Computed values

When a Ga atom (neighbours O at 1.82, 1.84 and 1.87 Å; H at 1.59 Å; nearest metal In at 2.87 Å; 1.59 Å from the defect) at an O vacancy holding one H (charge -1; as H on metal; the missing O was bonded to 1 In, 2 Ga and 1 Zn; nearest metals Ga at 1.8 Å, Ga at 2.1 Å, In at 2.3 Å, Zn at 2.4 Å and In at 3.7 Å) in amorphous InGaZnO4 is calculated with LAK ΔSCF on r²SCAN geometries (remark: not checked against measurements; a learned potential made the glass; metals trap two of the electrons, and in HSE06 such forms are almost never as stable as charge +1; without the cell's charged background, about 0.2 eV higher per unit of positive charge), the Ga 2p core-level shift (CLS) from the mean Ga binding energy in the pristine film is -0.35 eV.